cubic Rb2MgCdF6 (#225) was studied in r²SCAN, where its volume equals 15.1 Å3/atom. tetragonal Sc3PTe2 (#139) (fixed In3PTe2 cell) was studied in HSE06, where its minimum optical phonon frequency ω_min at the Γ point (imaginary modes negative) equals 48.24 cm-1. CsNa2TaS4 (I-42m) was studied in r²SCAN, where its average electron effective mass equals 1.08 m_0. CsKNaSb (P-3m1) was studied in HSE06, where its ρ equals 3.119 g/cc, its mean NN distance equals 3.532 Å, its unit-cell parameter a equals 5.698 Å and its mean distance d_avg of the 3 nearest atoms from the Sb site equals 3.292 Å. Within r2SCAN+SOC, SrCaLa2Au (P4/mmm) is found to have a density of states N(E) averaged over approximately EF ± 0.2 eV of 1.409 states/eV per atom. Pd2AuIn4 (C2/m) was studied in mBEEF (remark: doubtful: it includes the strain energy of another functional's geometry), where its formation energy from the elements equals -0.46 eV/atom. hexagonal NaCuS (#187) was studied in r²SCAN, where its c-axis component of the lattice thermal conductivity tensor at room temperature equals 1.720 W m-1 K-1 and its average κL at room temperature (isotopically pure) equals 2.908 W m-1 K-1. trigonal In4Ga2As3Sb3 (#156) (+1% strain applied along the [1-100] axis) was studied in PET-OMat-S (machine-learned potential), where its minimum optical phonon frequency ω_min at the Γ point (imaginary modes negative) equals 23.24 cm-1.